Computed values

| crystal | space group | system | theory | remark | result |
|---|---|---|---|---|---|
| ZrP<sub>2</sub>Se<sub>6</sub> | R3 | - | r2SCAN and r2SCAN+rVV10 | signs depend on the cell's orientation | ions' part of the Pockels coefficient (r22) -2.11 pm/V; ions' part of the Pockels coefficient (r33) -0.15 pm/V; ions' part of the Pockels coefficient (r41) 0.35 pm/V; ions' part of the Pockels coefficient (r11) -0.10 pm/V; ions' part of the Pockels coefficient (r51) -0.01 pm/V; ions' part of the Pockels coefficient (r13) 0.02 pm/V |
| SnHgAg<sub>2</sub>TeS<sub>3</sub> | Cm | electrons in the conduction band | r2SCAN with spin–orbit coupling | The undoped crystal's own electrons and holes change the coefficient by 10 μV/K or more up to 10¹⁸ per cm³ at 300 K, up to 10¹⁹ at 600 K and up to 10¹⁹ at 900 K, and the second set's often at heavier doping and lower temperature too. Those values hang on the gap, and on giving electrons and holes the same relaxation time. r2SCAN usually makes a gap too narrow. HSE06 gives these bands a gap of 0.66 eV | Seebeck coefficient at 600 K (doping 1e+18 per cm³) -83 μV/K; Seebeck coefficient at 600 K (doping 1e+19 per cm³) -107 μV/K; Seebeck coefficient at 600 K (doping 1e+20 per cm³) -53 μV/K |